Task: estimate the PBE0-D3(BJ) result for the gas-phase reaction TiCl3(hfac) → TiCl3 + hfac (hfac: hexafluoroacetylacetonato) (remark: not checked against measurements).
Answer: enthalpy of bond dissociation at 298 K 354.9 kJ mol⁻¹ and ΔS of reaction at T = 298 K and p = 1 bar 213 J/(mol K)

Q: What does HSE06-D3(BJ)//r2SCAN+rVV10 give for the reaction C3H9Si* + H2O → C3H10OSi + H* at a full inhibitor layer of (dimethylamino)trimethylsilane (bound by SiMe3(NMe2) + H* → SiC3H9* + C2H7N; 2.7 per nm²) on amorphous MoO3 with an OH density of 4.1 nm⁻², as a model of native Mo oxide (1.46 nm² cell) (remark: r2SCAN+rVV10 missed its lab check on layers' densities and losses; one patch of a glass that a learned potential made)?
A: The energy change of reaction from isolated reactants to adsorbed products is -0.22 eV, the overall energy change of reaction from isolated reactants to isolated products is 0.59 eV and the energy of desorption of the volatile product is 0.82 eV.

Task: estimate the RPBE//r2SCAN+rVV10 result for the reaction O-H* + O-SiH(NMe2)2* → (O)2SiH(NMe2)* + HNMe2 (later ligand exchange; following O-H* + SiH(NMe2)3 → O-SiH(NMe2)2* + HNMe2; the grafted Si is bonded to one O of the surface) on amorphous InGaZnO4 with 6.9 OH per nm² (1.16 nm² cell) (remark: not checked against measurements; may be largely strain; one patch of a glass that a learned potential made).
Answer: ΔE to the non-interacting products (reaction energy) 0.50 eV, energy change of reaction up to the adsorbed products 0.56 eV and energy required to desorb the gaseous product -0.07 eV

Q: What does DD-PBE0 on r2SCAN geometries give for an extra Ru atom in amorphous SiOₓ with x = 1.5 (mean over cells' lowest sites) (remark: not checked against measurements; the glass is a bond-switching model)?
A: The double donor level (2+/+) above E_v is 1.10 eV, the donor level (+/0) above E_v is 1.83 eV and the acceptor level (0/-) above E_v is 4.02 eV.